{"formula": "cubic Xe(100) with a cubic PbSe(100) overlayer", "xc": "r2SCAN+rVV10", "work of separation [J/m²]": 0.180, "shortest distance across [Å]": 4.25, "interface dipole [eV]": 0.189}
{"formula": "I4/mmm OsAl2(101) on P63/mmc MoTe2(0001)", "xc": "r2SCAN+rVV10", "work of separation [J/m²]": 0.604, "shortest distance across [Å]": 2.60, "interface dipole [eV]": -0.0667}
{"formula": "α-Pt2Si(112) with a hexagonal Mg(0001) overlayer, coincidence cell 4", "xc": "r2SCAN+rVV10", "work of separation [J/m²]": 2.79, "shortest distance across [Å]": 2.63, "contact potential [eV]": -1.49}
{"formula": "fcc Al(100) with an orthorhombic SrNbO3(010) overlayer", "xc": "r2SCAN+rVV10", "work of separation [J/m²]": 1.93, "shortest distance across [Å]": 1.93, "contact potential [eV]": -2.43}
{"formula": "cubic CdF2(110) with a cubic TiN(100) overlayer", "xc": "r2SCAN+rVV10", "remark": "this method failed a lab check: work of separation", "work of separation [J/m²]": 1.47}
{"formula": "orthorhombic SrH2(001) with a cubic BaO(100) overlayer", "xc": "r2SCAN+rVV10", "work of separation [J/m²]": 0.748, "shortest distance across [Å]": 2.47, "interface dipole [eV]": -0.900}
{"formula": "cubic LaN(100) with an orthorhombic Ge2ON2(110) overlayer", "xc": "r2SCAN+rVV10", "work of separation [J/m²]": 2.49, "shortest distance across [Å]": 1.88, "interface dipole [eV]": 2.58}
{"formula": "pyrite-type RuTe2(100) with a tetragonal Sr2TiO4(001) overlayer", "xc": "r2SCAN+rVV10", "work of separation [J/m²]": 0.413, "shortest distance across [Å]": 3.17, "interface dipole [eV]": -0.861}
{"formula": "interface between Zn(0001) and VC(001)", "xc": "r2SCAN+rVV10", "work of separation [J/m²]": 1.18, "work of adhesion (at most twice the metal's surface energy) [J/m²]": 1.15, "contact angle [degrees]": 0, "spacing [Å]": 2.46}
{"formula": "interface between Hf(0001) and tetragonal zirconia-type HfO2(001)", "xc": "r2SCAN+rVV10", "remark": "this method failed a lab check: a work of adhesion's change between two substrates", "work of separation [J/m²]": 2.37, "work of adhesion (at most twice the metal's surface energy) [J/m²]": 2.37, "contact angle [degrees]": 84.6}
{"formula": "cubic PbSe(100) with a cubic LuNiSb(100) overlayer, coincidence cell 2", "xc": "r2SCAN+rVV10", "work of separation [J/m²]": 1.74, "shortest distance across [Å]": 2.48, "interface dipole [eV]": -0.0591}
{"formula": "R-3c LaAlO3(0001) on P63mc BeO(0001)B, fit 2", "xc": "r2SCAN+rVV10", "work of separation [J/m²]": 1.91, "shortest distance across [Å]": 1.54, "interface dipole [eV]": -0.792}